r2SCAN + spin-orbit coupling run on CuGa3As2Se2 [P-4m2] (remark: The undoped crystal's own electrons and holes change the coefficient by 10 μV/K or more up to 10¹⁹ per cm³ at 600 K and up to 10²⁰ at 900 K, and the second set's often at heavier doping and lower temperature too. Those values, of which some even have their sign reversed, hang on the gap, and on giving electrons and holes the same relaxation time. r2SCAN usually makes a gap too narrow. HSE06 gives these bands a gap of 0.91 eV) finished: ratio of a-axis electrical conductivity to relaxation time at 300 K without doping = 0.0077 ×10¹⁸ per Ω m s, ratio of a-axis electrical conductivity to relaxation time at 600 K without doping = 0.29 ×10¹⁸ per Ω m s, ratio of a-axis electrical conductivity to relaxation time at 900 K without doping = 1.1 ×10¹⁸ per Ω m s, intrinsic c-axis conductivity per unit relaxation time (σc/τ) at T = 300 K = 0.0063 ×10¹⁸ per Ω m s, intrinsic c-axis conductivity per unit relaxation time (σc/τ) at T = 600 K = 0.24 ×10¹⁸ per Ω m s, intrinsic c-axis conductivity per unit relaxation time (σc/τ) at T = 900 K = 0.94 ×10¹⁸ per Ω m s
r2SCAN+U run on MnSn(BO₃)₂ [R3̄, no. 148] finished: ω_max = 1383 1/cm, highest long-wavelength LO phonon frequency ωLO = 1383 1/cm, phonon band centre = 532 1/cm, θD (from mean phonon frequency) = 1020 K, largest gap in the vibrational density of states (VDOS) = 279 1/cm, vibrational energy at 0 K = 98.9 meV per atom
DFT (r2SCAN) run on tungsten semicarbide [P3̄1m, no. 162], calculated at 600 K finished: frequency at 50% cumulative lattice thermal conductivity = 85 1/cm, frequency at 90% cumulative lattice thermal conductivity = 158 1/cm
r2SCAN + spin-orbit coupling run on PdSe₂O₅ [C2/c, no. 15], conduction-band electrons (remark: The undoped crystal's own electrons and holes change the coefficient by 10 μV/K or more up to 10¹⁸ per cm³ at 900 K, and the second set's often at heavier doping and lower temperature too. Those values hang on the gap, and on giving electrons and holes the same relaxation time. r2SCAN usually makes a gap too narrow. HSE06 gives these bands a gap of 2.84 eV) finished: maximum S²σ/τ at 300 K = 10 ×10¹⁰ W/(m K² s), maximum S²σ/τ at 600 K = 19 ×10¹⁰ W/(m K² s), maximum S²σ/τ at 900 K = 23 ×10¹⁰ W/(m K² s)
DFT (r2SCAN) run on La₇Pd₃ [P6₃mc, no. 186] finished: plasma energy ħω_p along a = 1.6 eV, ħω_p,c = 2.2 eV
DFT (r2SCAN) run on NiCu₃ [C2/m, no. 12] finished: plasma energy ħω_p = 6.3 eV, rms Fermi velocity √⟨v_F²⟩ = 0.59 ×10⁶ m/s, N_↑(EF) + N_↓(EF) = 0.48 per eV per atom, electron-phonon coupling strength = 0.10, transport EPC parameter = 0.10, phonon energy at which the cumulative transport electron-phonon coupling reaches half its total = 22 meV
r2SCAN+U run on Ag₂FeScO₄ [P3̄m1, no. 164], calculated at 300 K finished: force from third-order IFCs as % of that from second-order IFCs at classical thermal displacements = 17, Γ_4ph as a percentage of Γ_total for heat-carrying phonons = 16, off-diagonal contribution to lattice thermal conductivity in percent = 1
DFT (r2SCAN) run on titanium monophosphide [P6₃/mmc, no. 194] finished: highest phonon energy ħω_max = 52 meV